First-principles data

DFT-PBEsol gives AlPSe4 (space group I-4) a directionally averaged long-wavelength refractive index of 2.703.
GFN1-xTB (tight binding) predicts that TiIr7 (space group Fm-3m, no. 225) (-2% biaxial strain in the (001) plane) has a ΔE vs. the undeformed cell of 14.52 meV/atom and an average of the two in-plane principal stresses (tension taken as positive) of -8.312 GPa.
DFT-HSE06 predicts that Ba4SiGeS4Se4 (space group Pm) has a theoretical minimum direct band gap of 3.170 eV.
DFT-r2SCAN gives HfPtAgCu (space group I-4m2) (on the lattice of HfPtPdCu) an electron-phonon resistivity at 300 K of 26.7 μΩ·cm.